Computed values

Task: estimate the PBEsol result for CoIr4Ru3 in No. 38.
Answer: density of states within about 0.2 eV of the Fermi level 1.045 states/eV per atom

Task: estimate the AM05 result for SnCu6 in No. 166 ((10-10) in-plane biaxial strain of +2.25%).
Answer: density of states within about 0.2 eV of the Fermi level 0.299 states/eV per atom

Task: estimate the HSEsol result for SnInNb6 in No. 200.
Answer: density of states within about 0.2 eV of the Fermi level 1.033 states/eV per atom

Task: estimate the LDA result for Sc2Y2GaAs5 in R-3m.
Answer: density of states within about 0.2 eV of the Fermi level 0.246 states/eV per atom

Task: estimate the LDA result for Ni3Se4 in R-3m.
Answer: density of states within about 0.2 eV of the Fermi level 0.451 states/eV per atom

Task: estimate the PBEsol result for Co4Ag in No. 87.
Answer: density of states within about 0.2 eV of the Fermi level 0.965 states/eV per atom, spin polarisation near the Fermi level -68.02 %, largest spin moment on one atom 1.643 μB, magnetocrystalline anisotropy (positive for an easy axis) 0.038 meV/atom, magnetocrystalline anisotropy per volume (positive for an easy axis) 0.528 MJ/m³ and orbital moment of the most magnetic element 0.081 μB

Task: estimate the WC result for V2B in No. 140.
Answer: density of states within about 0.2 eV of the Fermi level 0.624 states/eV per atom

Task: estimate the GAM result for Cu3Ti4 in No. 139 (using the Ti4Ag3 cell parameters).
Answer: density of states within about 0.2 eV of the Fermi level 0.803 states/eV per atom

Q: What does HSEsol give for SnAg2Au2 in No. 15?
A: The density of states within about 0.2 eV of the Fermi level is 0.246 states/eV per atom.

Q: What does PBEsol give for BaTlO3 in Pm-3m?
A: The density of states within about 0.2 eV of the Fermi level is 0.394 states/eV per atom, the shear modulus (Hill average) is 51.47 GPa, the Young's modulus (Hill average) is 132.9 GPa, the elastic constant C11 is 200.9 GPa, the elastic constant C12 is 58.34 GPa and the elastic constant C44 is 41.29 GPa.

Task: estimate the LDA result for FeIrLaB2 in No. 119 (using the ScIrFeB2 cell parameters).
Answer: density of states within about 0.2 eV of the Fermi level 0.514 states/eV per atom

Q: What does r2SCAN give for ZnCuO2 in No. 156 (+1% [1-100] uniaxial strain)?
A: The density of states within about 0.2 eV of the Fermi level is 0.676 states/eV per atom, the mean Fermi velocity is 2.185 10⁵ m/s, the energy relative to the unstrained cell is 0.333 meV/atom and the uniaxial stress, positive in tension is 0.964 GPa.

Task: estimate the LDA+SOC result for ZrMoN2 in P4/mmm.
Answer: density of states within about 0.2 eV of the Fermi level 0.636 states/eV per atom

Q: What does r2SCAN give for Hf3C2 in No. 127 (remark: doubtful)?
A: The density of states within about 0.2 eV of the Fermi level is 0.582 states/eV per atom.

Task: estimate the PBEsol result for SnAu6Ti in No. 12 ((001) in-plane biaxial strain of +2.25%).
Answer: density of states within about 0.2 eV of the Fermi level 0.522 states/eV per atom, energy relative to the unstrained cell 6.572 meV/atom and mean in-plane stress, positive in tension 2.599 GPa

Q: What does r2SCAN+SOC give for MnCo in Pm-3m?
A: The density of states within about 0.2 eV of the Fermi level is 0.732 states/eV per atom, the largest spin moment on one atom is 3.032 μB and the largest orbital moment on one atom, in size is 0.024 μB.

Q: What does r2SCAN give for Ir3PbB in R-3m?
A: The density of states within about 0.2 eV of the Fermi level is 0.272 states/eV per atom.

Q: What does r2SCAN give for Lu5Se4S in I4/mmm (-2% biaxial strain in the (001) plane)?
A: The density of states within about 0.2 eV of the Fermi level is 0.309 states/eV per atom and the mean in-plane stress, positive in tension is -4.479 GPa.

Task: estimate the r2SCAN+rVV10 result for VTiCSi in No. 164 (-0.8% [0001] uniaxial strain).
Answer: density of states within about 0.2 eV of the Fermi level 0.421 states/eV per atom, energy relative to the unstrained cell 0.613 meV/atom and uniaxial stress, positive in tension -2.359 GPa

Q: What does r2SCAN give for Sc4IrCu3 in P4/mmm?
A: The density of states within about 0.2 eV of the Fermi level is 0.661 states/eV per atom, the shear modulus (Hill average) is 45.01 GPa, the Young's modulus (Hill average) is 118.8 GPa, the elastic constant C11 is 152.9 GPa, the elastic constant C12 is 89.80 GPa and the elastic constant C13 is 87.63 GPa.

Task: estimate the LDA result for CdO in Fm-3m (+1% biaxial strain in the (110) plane).
Answer: density of states within about 0.2 eV of the Fermi level 0.233 states/eV per atom and mean Fermi velocity 2.288 10⁵ m/s

Task: estimate the optPBE-vdW result for ordered Sn0.25Ge0.75 in No. 160 (at 0.5 GPa).
Answer: density of states within about 0.2 eV of the Fermi level 0.057 states/eV per atom

Task: estimate the LAK result for Au2LiF6 in No. 150 (using the LiCu2F6 cell parameters).
Answer: density of states within about 0.2 eV of the Fermi level 0.379 states/eV per atom

Task: estimate the PBEsol+SOC result for Pd5Co in No. 155 ((0001) in-plane biaxial strain of -2%).
Answer: density of states within about 0.2 eV of the Fermi level 1.331 states/eV per atom, largest spin moment on one atom 2.137 μB and largest orbital moment on one atom, in size 0.112 μB

Task: estimate the r2SCAN result for AuCdGa2 in Cmcm.
Answer: density of states within about 0.2 eV of the Fermi level 0.299 states/eV per atom

Q: What does PBEsol give for Al3Co3Si in No. 166?
A: The density of states within about 0.2 eV of the Fermi level is 0.616 states/eV per atom, the spin polarisation near the Fermi level is -7.29 %, the shear modulus (Hill average) is 95.54 GPa, the Young's modulus (Hill average) is 242.0 GPa, the elastic constant C11 is 325.5 GPa and the elastic constant C12 is 116.3 GPa.

Task: estimate the r2SCAN+rVV10 result for SnHfS2Se2 in No. 8.
Answer: density of states within about 0.2 eV of the Fermi level 0.084 states/eV per atom

Task: estimate the vdW-DF2 result for GeSnS2Te2 in No. 164 (using the HfSnS2Te2 cell parameters).
Answer: density of states within about 0.2 eV of the Fermi level 0.645 states/eV per atom

Q: What does SCAN+rVV10 give for Al4Pd5Y in No. 123 (-1.5% [100] uniaxial strain)?
A: The density of states within about 0.2 eV of the Fermi level is 0.379 states/eV per atom.

Q: What does rev-vdW-DF2 give for ReVSe2Te2 in No. 187?
A: The density of states within about 0.2 eV of the Fermi level is 0.610 states/eV per atom, the spin polarisation near the Fermi level is -24.00 % and the largest spin moment on one atom is 0.773 μB.

Q: What does LDA give for CdGeSe in P3m1?
A: The density of states within about 0.2 eV of the Fermi level is 0.336 states/eV per atom, the mean Fermi velocity is 7.433 10⁵ m/s, the shear modulus (Hill average) is 26.08 GPa, the Young's modulus (Hill average) is 68.37 GPa, the elastic constant C11 is 96.04 GPa and the elastic constant C12 is 27.63 GPa.

Task: estimate the mBEEF result for HfTiNi2Ge4 in P4mm.
Answer: density of states within about 0.2 eV of the Fermi level 0.666 states/eV per atom